{"compound": "orthorhombic Ge₂NiPr (131)", "space_group": "Cmcm", "method": "DFT (r2SCAN)", "adsorption energy of H by r2SCAN [eV]": -0.25, "adsorption energy of S by r2SCAN [eV]": -1.77, "adsorption energy of H less that of S by r2SCAN [eV]": 1.51}
{"compound": "CeMoN2", "space_group": "Pnma", "method": "DFT (r2SCAN)", "adsorption energy of H by r2SCAN [eV]": -1.12}
{"compound": "tetragonal Pd₅PtSi (001)", "space_group": "P4/mmm", "system": "slab: large", "method": "DFT (r2SCAN)", "adsorption energy of H by r2SCAN [eV]": -0.84, "adsorption energy of S by r2SCAN [eV]": -3.022, "adsorption energy of H less that of S by r2SCAN [eV]": 2.18}
{"compound": "tetragonal Ga₂HfTa₃ (001)", "space_group": "P4/mmm", "system": "slab: large", "method": "DFT (r2SCAN)", "adsorption energy of H by r2SCAN [eV]": -1.23, "adsorption energy of N by r2SCAN [eV]": -4.08, "adsorption energy of H less that of N by r2SCAN [eV]": 2.843}
{"compound": "Mn2Fe5Al", "space_group": "I4/mmm", "system": "(001) surface", "method": "DFT (r2SCAN)", "adsorption energy of H by r2SCAN [eV]": -0.976}
{"compound": "Zr5Co4Ni", "space_group": "P4/mmm", "system": "(001) surface", "method": "DFT (r2SCAN)", "adsorption energy of H by r2SCAN [eV]": -0.83, "adsorption energy of S by r2SCAN [eV]": -4.09, "adsorption energy of H less that of S by r2SCAN [eV]": 3.26}
{"compound": "C14 Al₂Hf", "space_group": "P6₃/mmc", "method": "DFT (r2SCAN)", "adsorption energy of H by r2SCAN [eV]": -0.71, "adsorption energy of N by r2SCAN [eV]": -2.08}
{"compound": "tetragonal Mo₃W₂", "space_group": "I4/mmm", "method": "DFT (r2SCAN)", "adsorption energy of H by r2SCAN [eV]": -0.84, "adsorption energy of S by r2SCAN [eV]": -3.20, "adsorption energy of H less that of S by r2SCAN [eV]": 2.36}